- AgPS(100) (space group Pnma, #62), slab thickness = 17.7 Å: HISS calculated electronic band gap 1.1 eV
- TaW5Mo3 (space group P-1), neutral W-on-Mo antisite (site 4 of 4), 36-atom cell, from the pure elements: DFT (PBEsol) defect formation enthalpy ΔH_f 0.0 eV
- niobium cobalt telluride (NbCo2Te3) (space group P21/m, #11): r2SCAN+rVV10 calculated electronic band gap 0.0 eV
- intermetallic Ir4Ru (space group I4/m, #87): PET-OMat-S (machine-learned potential) average volume per atom 14 Å³/atom
- MgInAl (space group I4mm), neutral Al vacancy, 27-atom cell: MN15-L density of states within about 0.4 eV of the Fermi energy 0.412 states/eV per atom
- intermetallic MnGa12 (space group Im-3, #204): r2SCAN meta-GGA (remark: doubtful) average volume per atom 17 Å³/atom
- cesium copper antimonide (Cs5CuSb2) (space group R-3m, #166), (11-20) slab, slab thickness = 9.5 Å: DFT-LDA (remark: doubtful: the gap is so narrow that the bands may be crossed or inverted) calculated smallest direct gap 0.219 eV
- lithium palladium bromide (Li2PdBr6) (space group P-31m, #162): DFT-LDA (remark: doubtful) electron effective mass m* 1.92 m₀
- NbPt2 (space group Immm), (100) surface, 7.0 Å film: DFT (PBEsol) surface energy γ 2.6 J/m2
- Ti2PtPdIn2 (space group P-6m2), Zn substituting for In (next to 3 Pd, 2 Pt and 6 Ti), 1 in 12: N12 density of states within about 0.4 eV of the Fermi energy 0.779 states/eV per atom
- Ca2MnBiO6 (space group C2/m), (010) surface, 11.1 Å film: r2SCAN meta-GGA (remark: not the ground state) WF 5.1 eV
- calcium yttrium copper germanide (CaYCu2Ge2) (space group P-3m1, #164): WC (remark: doubtful: it includes the strain energy of another functional's geometry) E_f -0.6 eV/atom
- ordered BaCd0.5Zn0.5OS(11-20) (space group P3m1, #156), slab thickness = 4.1 Å: r2SCAN meta-GGA surface energy γ 0.5 J/m2
- intermetallic TiPt2Cu (space group I4/mmm, #139): EAM (force field) G_VRH 58.80 GPa, Young's modulus E in the Hill approximation 161.2 GPa, C11 244.9 GPa, C12 184.4 GPa, C13 186.4 GPa, C33 264.6 GPa
- Nb5Cr4Fe (space group P4/mmm), (110) surface, 8.6 Å film: DFT (PBEsol) surface energy γ 2.8 J/m2
- intermetallic IrPt2 (space group P-3m1, #164): DFT-LDA calculated electronic band gap 0.0 eV